Simulation summary

orthorhombic BiSbO4 in Pnna, P = 5 GPa by DFT-LDA -> enthalpy relative to the P-4m2 phase -254.4 meV per atom